the gas-phase reaction MgCpH → MgCp + H was studied in ωB97M-V//PBE0-D3(BJ) (remark: not checked against measurements), where its BDE_298 equals 309.3 kJ/mol, its G(products) − G(reactants) at 298 K and 1 bar equals 277 kJ/mol, its G(products) − G(reactants) at 500 K and 1 bar equals 254 kJ/mol and its G(products) − G(reactants) at 700 K and 1 bar equals 231 kJ/mol.
Within r2SCAN-D4//PBE0-D3(BJ), the gas-phase reaction InMe2(dmp) + NH3 → InMe(NH2)(dmp) + CH4 (dmp: 3-dimethylaminopropyl) (remark: not checked against measurements) is found to have an enthalpy of reaction at 298 K of -43.7 kJ/mol.
Within rev-vdW-DF2, the band of the N-H stretch of weakly hydrogen-bonded NH bonded to two Si (2 modes per cell) at the reacting site before the step N-H* + SiH2I2 → N-SiH2I* + HI on β-Si3N4(0001) with 6.0 NH2 and 6.0 NH per nm² (1.5 nm² cell) (remark: not checked against measurements) is found to have an infrared intensity I⊥ (per cell, field perpendicular to the surface plane) of 25 km/mol.
Within PBEsol on HSE06 geometries, N on O's site in HfO2 (Pca21) (charge 0, spin 1/2, on the O site with 3 Hf at a mean 2.10 Å, about C1 symmetry, nucleus: O with 4 Hf at 2.13 to 2.24 Å, 2.78 Å from the atom with the most spin) (remark: the electron may be partly the host's own) is found to have a ¹⁷O A_iso of -8.44 MHz, an anisotropic ¹⁷O hyperfine coupling constant b (A∥ = a + 2b) of -4.78 MHz, a ¹⁷O quadrupole coupling constant of -1.56 MHz and a local spin population from Voronoi analysis of 0.030 electrons.
Within rev-vdW-DF2, a substitutional In impurity at a lattice site 1.8 Å beneath the (100) surface of Cu is found to have a z(In) − z(top atoms of clean surface) of -1.65 Å, a displacement Δr of In from its nominal lattice site of 0.10 Å, an In–Cu nearest-neighbour distance of 2.61 Å, a net Bader charge of In of 0.40 e and a maximum atomic displacement d_max in the host of 0.20 Å.
A native Ca interstitial (Ca(i)) in cubic Al2Ca (Fd-3m, no. 227) was studied in DFT (r2SCAN) (remark: not checked against measurements; its lowest form is Ca on Al's site plus Al interstitial), where its effective E_f of the defect in stoichiometric material at 300 °C equals 4.36 eV and its E_bind (Ca on Al's site and Al interstitial, isolated defects minus complex) equals 0.66 eV.
the Al + Xe system (two neutral atoms in free space) (lowest electronic state found, classical scattering by the repulsive part of the potential, by centre-of-mass energy) was studied in scalar-relativistic r2SCAN (remark: not checked against measurements), where its momentum-transfer cross section at 100 eV equals 4.49 Å², its momentum-transfer cross section at 300 eV equals 2.49 Å², its momentum-transfer cross section at 1000 eV equals 1.24 Å² and its momentum-transfer cross section at 3000 eV equals 0.582 Å².
The reaction Sb (adatom) + P (top layer) → Sb (top layer) + P (adatom) (incorporation of an adatom) on bare InP(110) (1.47 nm² cell) was studied in r2SCAN+rVV10 (remark: includes a rearrangement of the surface), where its mean length of the Sb atom's bonds to the host (in the top layer) equals 2.84 Å.
Within DFT (r2SCAN), a Ga atom (with a share of the trapped electrons; neighbours O at 1.82, 1.85 and 1.88 Å; nearest metal In at 2.65 Å; 1.9 Å from the defect) at an O vacancy holding one H (charge -1; as H on metal; the missing O was bonded to 2 In and 1 Ga; nearest metals Ga at 1.9 Å, In at 2.0 Å, In at 2.2 Å, Zn at 3.3 Å and Zn at 3.4 Å) in low-density amorphous structure of InGaZnO4 at 4.75 grams per cubic centimetre (remark: such values missed their lab check; a learned potential made the glass; the structure isn't a minimum in HSE06; metals trap two of the electrons, and in HSE06 such forms are almost never as stable as charge +1) is found to have a C_Q(⁷¹Ga) of 11.1 MHz and an EFG tensor asymmetry of 0.64.
polar o-HfO2 with 12.5% of the cations replaced by Y and 3.12% of the O sites left vacant as compensation (stress-free, one quasi-random Hf28Y4O62 cell, uniform polarization reversal with oxygen crossing the cation planes, through Pbcm) was studied in DFT (r2SCAN) (remark: not checked against measurements), where its ΔEsw (switching barrier) equals 190.0 meV per formula unit, its ΔE between final and initial polarization states, E_final − E_initial, with dopants kept on their original sites equals 22.4 meV per formula unit and its half the switched polarization along c equals 70.5 μC cm⁻².
Within rev-vdW-DF2, the reaction [AlH(CH3)2]3(g) + RuO4(g) → RuAl(s) + 2 Al(CH3)3(g) + 5/4 O2(g) + 3/2 H2O(g) (remark: this method missed its lab check, putting depositions too far uphill) is found to have a ΔE_elec of reaction of -0.35 eV, a Gibbs free energy of reaction at 200 °C and 1 bar partial pressure of each gas of -2.25 eV, a Gibbs free energy of reaction at 300 °C and 1 bar partial pressure of each gas of -2.67 eV and a Gibbs free energy of reaction at 400 °C and 1 bar partial pressure of each gas of -3.08 eV.
Within CCSD(T)//ωB97X-D3(BJ), the gas-phase electron-impact dissociative ionization TaO(NH2)3 + e⁻ → O⁺ + Ta(NH2)3 + 2e⁻ (remark: not checked against measurements) is found to have a 0 K thermochemical threshold energy of 21.88 eV.
the reaction of adsorbed NH3 with adsorbed Cl to form adsorbed NH2 and adsorbed HCl on the Si-terminated (10-12) facet of TaSi2 was studied in harmonic transition-state theory on RPBE//rev-vdW-DF2, where its log10 of the forward rate constant in s⁻¹ at 200 °C, per site at unit coverages equals 2.5, its log10 of the forward rate constant in s⁻¹ at 300 °C, per site at unit coverages equals 4.4, its log10 of the forward rate constant in s⁻¹ at 400 °C, per site at unit coverages equals 5.8 and its log10 of the reverse rate constant in s⁻¹ at 300 °C, per site at unit coverages equals 7.7.
Within r2SCAN molecular dynamics, the As recoil in cubic GaAs (F-43m, no. 216) (bonded to 4 Ga, 144-atom cell at 0 K, kicked about 3° off [111], 68° from pointing at a bonded neighbour, on a line that passes 2.1 Å from the Ga atom 4.2 Å ahead, one trajectory after a recoil of 11.9 eV) is found to have a distance between the recoiling atom and its original site 59.28 fs into the recoil of 2.60 Å, a distance between the recoiling atom and its original site 95.11 fs into the recoil of 3.23 Å, a distance between the recoiling atom and its original site 140.11 fs into the recoil of 3.72 Å, a distance between the recoiling atom and its original site 200.11 fs into the recoil of 3.97 Å, a distance between the recoiling atom and its original site 305.11 fs into the recoil of 4.07 Å and a distance between the recoiling atom and its original site 455.11 fs into the recoil of 4.06 Å.
Within HSE06 ΔSCF on r2SCAN+rVV10 geometries, a Br atom (bonded to Ti; one of 2 alike) of intact adsorbed TiBr4 on OH-terminated amorphous Al2O3 (7.2 OH nm⁻²) (coverage 0.90 per nm²) (remark: not checked against measurements; one small patch, and a learned potential made the glass; the surface is metastable, as it has a lower form; partly dissociated, with a bond stretched by over 18%; a bond of the surface opens) is found to have a ΔBE(Br 3d5/2) vs. Br bonded to Ti in TiBr4(g) of -2.93 eV.
Al-terminated Al3Ta(110) with one Al atom in the surface plane replaced by Ga was studied in rev-vdW-DF2, where its z(Ga) − z(top atoms of clean surface) equals -0.04 Å, its displacement Δr of Ga from its nominal lattice site equals 0.04 Å, its Ga–Al nearest-neighbour distance equals 2.61 Å, its Ga–Ta nearest-neighbour distance equals 2.81 Å, its net Bader charge of Ga equals -0.85 e and its maximum atomic displacement d_max in the host equals 0.02 Å.